Within r2SCAN+rVV10, skutterudite EuOs4Sb12 is found to have an average QTAIM atomic volume of Eu of 21.1 Å3, an average QTAIM atomic volume of Os of 21.7 Å3 and an average QTAIM atomic volume of Sb of 24.9 Å3.
BaMn2Am2O7 (I4/mmm, #139) was studied in r2SCAN+U, where its average QTAIM atomic volume of Ba equals 20.6 Å3, its average QTAIM atomic volume of Mn equals 7.4 Å3, its average QTAIM atomic volume of Am equals 17.6 Å3 and its average QTAIM atomic volume of O equals 12.1 Å3.
Within r2SCAN+rVV10, Ga4SnSe7 (Pc, #7) is found to have an average QTAIM atomic volume of Ga of 14.4 Å3, an average QTAIM atomic volume of Sn of 32.1 Å3 and an average QTAIM atomic volume of Se of 32.4 Å3.
Within r2SCAN+rVV10, orthorhombic SiP2 (Pnma, #62) is found to have an average QTAIM atomic volume of Si of 8.8 Å3 and an average QTAIM atomic volume of P of 26.4 Å3.
Within r2SCAN meta-GGA, MnFeGe (P-3m1, #164) is found to have an average QTAIM atomic volume of Mn of 11.3 Å3, an average QTAIM atomic volume of Fe of 12.1 Å3 and an average QTAIM atomic volume of Ge of 16.0 Å3.
Within r2SCAN+rVV10, SrGa2I6 (R3, #146) is found to have an average QTAIM atomic volume of Sr of 21.1 Å3, an average QTAIM atomic volume of Ga of 17.6 Å3 and an average QTAIM atomic volume of I of 52.1 Å3.
RuPd2In3 (P4/mmm) was studied in r2SCAN meta-GGA, where its average QTAIM atomic volume of Ru equals 18.1 Å3, its average QTAIM atomic volume of Pd equals 18.4 Å3 and its average QTAIM atomic volume of In equals 15.8 Å3.
Ag2RuF6 (P4/mnc) was studied in r2SCAN meta-GGA, where its average QTAIM atomic volume of Ag equals 19.7 Å3, its average QTAIM atomic volume of Ru equals 10.2 Å3 and its average QTAIM atomic volume of F equals 13.6 Å3.
Within r2SCAN+rVV10, CeSn2I8 (C2/m, #12) is found to have an average QTAIM atomic volume of Ce of 20.5 Å3, an average QTAIM atomic volume of Sn of 27.0 Å3 and an average QTAIM atomic volume of I of 49.1 Å3.
MnPdRh2S8 (P2/m, #10) was studied in r2SCAN meta-GGA, where its average QTAIM atomic volume of Mn equals 11.1 Å3, its average QTAIM atomic volume of Pd equals 15.7 Å3, its average QTAIM atomic volume of Rh equals 14.9 Å3 and its average QTAIM atomic volume of S equals 18.5 Å3.
CuVO3F (P-1, #2) was studied in r2SCAN+U, where its average QTAIM atomic volume of Cu equals 9.5 Å3, its average QTAIM atomic volume of V equals 6.4 Å3, its average QTAIM atomic volume of O equals 12.5 Å3 and its average QTAIM atomic volume of F equals 12.2 Å3.
CaZnGe (Pnma, #62) was studied in r2SCAN meta-GGA, where its average QTAIM atomic volume of Ca equals 14.0 Å3, its average QTAIM atomic volume of Zn equals 18.1 Å3 and its average QTAIM atomic volume of Ge equals 28.9 Å3.
La2CuAsS5 (Cmc21, #36) was studied in r2SCAN meta-GGA, where its average QTAIM atomic volume of La equals 20.6 Å3, its average QTAIM atomic volume of Cu equals 13.5 Å3, its average QTAIM atomic volume of As equals 17.3 Å3 and its average QTAIM atomic volume of S equals 25.6 Å3.
Pd3AgSb8 (R-3, #148) was studied in r2SCAN meta-GGA, where its average QTAIM atomic volume of Pd equals 19.9 Å3, its average QTAIM atomic volume of Ag equals 20.4 Å3 and its average QTAIM atomic volume of Sb equals 25.6 Å3.
Nb2OsPtSn2 (I-42d, #122) was studied in r2SCAN meta-GGA, where its average QTAIM atomic volume of Nb equals 15.4 Å3, its average QTAIM atomic volume of Os equals 24.3 Å3, its average QTAIM atomic volume of Pt equals 24.9 Å3 and its average QTAIM atomic volume of Sn equals 20.4 Å3.
CeMgInBr6 (P-31c, #163) was studied in r2SCAN+U, where its average QTAIM atomic volume of Ce equals 21.2 Å3, its average QTAIM atomic volume of Mg equals 6.1 Å3, its average QTAIM atomic volume of In equals 33.3 Å3 and its average QTAIM atomic volume of Br equals 42.3 Å3.
HfTiAs (P4/nmm, #129) was studied in r2SCAN meta-GGA, where its average QTAIM atomic volume of Hf equals 16.2 Å3, its average QTAIM atomic volume of Ti equals 12.3 Å3 and its average QTAIM atomic volume of As equals 23.1 Å3.
Within r2SCAN meta-GGA, BaCu2Ge2 (I4/mmm, #139) is found to have an average QTAIM atomic volume of Ba of 24.5 Å3, an average QTAIM atomic volume of Cu of 15.8 Å3 and an average QTAIM atomic volume of Ge of 22.2 Å3.
Within r2SCAN meta-GGA, SrMg4Ga (Cmcm, #63) is found to have an average QTAIM atomic volume of Sr of 22.4 Å3, an average QTAIM atomic volume of Mg of 20.6 Å3 and an average QTAIM atomic volume of Ga of 49.4 Å3.
Within r2SCAN meta-GGA, Hf2ZrNi4As4 (Pm) is found to have an average QTAIM atomic volume of Hf of 13.5 Å3, an average QTAIM atomic volume of Zr of 13.5 Å3, an average QTAIM atomic volume of Ni of 13.0 Å3 and an average QTAIM atomic volume of As of 20.6 Å3.
VMoP2 (Pmc21, #26) was studied in r2SCAN meta-GGA, where its average QTAIM atomic volume of V equals 9.4 Å3, its average QTAIM atomic volume of Mo equals 13.6 Å3 and its average QTAIM atomic volume of P equals 16.6 Å3.
Within r2SCAN+rVV10, Rb3SbSe4 (Pnma, #62) is found to have an average QTAIM atomic volume of Rb of 29.8 Å3, an average QTAIM atomic volume of Sb of 22.3 Å3 and an average QTAIM atomic volume of Se of 43.1 Å3.
Within r2SCAN meta-GGA, BiCuO2 (C2/m) is found to have an average QTAIM atomic volume of Bi of 20.2 Å3, an average QTAIM atomic volume of Cu of 20.6 Å3 and an average QTAIM atomic volume of O of 14.0 Å3.
Ti4InAl (C2/m) was studied in r2SCAN meta-GGA, where its average QTAIM atomic volume of Ti equals 14.9 Å3, its average QTAIM atomic volume of In equals 24.8 Å3 and its average QTAIM atomic volume of Al equals 21.0 Å3.